{"compound": "(110) Sc4ZrRu5 surface", "space_group": "P4/mmm", "system": "6.8 Å thick film", "method": "MACE-MPA-0 (machine-learned potential)", "surface energy σ [J/m2]": 1.92}
{"compound": "(101) Pd4Ag3 surface", "space_group": "I4/mmm", "system": "8.3 Å thick film", "method": "rev-vdW-DF2", "remark": "doubtful: it includes the strain energy of another functional's geometry", "surface energy σ [J/m2]": 1.60}
{"compound": "(0001) InAu3Sn3 surface", "space_group": "R-3", "system": "11.9 Å thick film", "method": "r²SCAN+SOC", "remark": "doubtful: it includes the strain energy of another functional's geometry", "surface energy σ [J/m2]": 0.38}
{"compound": "(010) SrYAuSe3 surface", "space_group": "P21/m", "system": "10.2 Å thick film", "method": "GAM", "remark": "doubtful: it includes the strain energy of another functional's geometry", "surface energy σ [J/m2]": 0.37}
{"compound": "(0001) Ta4Mo surface", "space_group": "R-3m", "system": "9.4 Å thick film", "method": "PBEsol", "surface energy σ [J/m2]": 3.49}
{"compound": "(010) Ge6SiC surface", "space_group": "Cm", "system": "9.4 Å thick film", "method": "HSE06", "remark": "doubtful: it includes the strain energy of another functional's geometry", "surface energy σ [J/m2]": 0.77}
{"compound": "(110) Pd4NiAl5 surface", "space_group": "P4/mmm", "system": "6.3 Å thick film", "method": "SevenNet-0 (machine-learned potential)", "surface energy σ [J/m2]": 1.09}
{"compound": "(11-20) Ni2AuSn4 surface", "space_group": "R-3m", "system": "10.5 Å thick film", "method": "r²SCAN+rVV10", "surface energy σ [J/m2]": 1.12}
{"compound": "Rb2WF4Cl2", "space_group": "C2/m", "system": "(010) surface, 6.2 Å film", "method": "PET-MAD-S 1.6 (machine-learned potential)", "surface energy σ [J/m2]": 0.36}
{"compound": "Fe3Pd5", "space_group": "P4/mmm", "system": "(110) surface, 5.7 Å film", "method": "EAM (force field)", "surface energy σ [J/m2]": 1.70}
{"compound": "(010) BaRh2In5 surface", "space_group": "Immm", "system": "7.8 Å thick film", "method": "PBEsol", "surface energy σ [J/m2]": 0.94}
{"compound": "(11-20) BaMgAu2Al2 surface", "space_group": "P-3m1", "system": "4.5 Å thick film", "method": "mBEEF", "remark": "doubtful: it includes the strain energy of another functional's geometry", "surface energy σ [J/m2]": 0.85}